Computed values

According to rev-vdW-DF2, the band of the symmetric N-H stretch of weakly hydrogen-bonded NH2 bonded to Si (the higher in wavenumber of 2 such; 3 modes per cell) at the reacting site before the step N-H* + HfCl4 → N-HfCl3* + HCl on alpha-cristobalite SiO2 (101) surface carrying 4.9 × 10¹⁴ NH2/cm² (in-plane cell area of 1.6 nm²) (remark: not checked against measurements; one of several forms of this termination) has an infrared band strength per cell for out-of-plane polarisation of 0.1 km/mol.
According to PBEsol, the band of the Si-H stretch of SiH bonded to three Si (one mode per cell) at the reacting site before the step SiH2Cl* → SiH* + HCl(g) (at two bonded surface atoms (Ge-SiH2Cl and Ge-H)) on H-terminated Si(110) (apart from the reaction site) (in-plane cell area of 1.3 nm²) (remark: not checked against measurements) has an infrared band strength per cell for out-of-plane polarisation of 9.3 km/mol.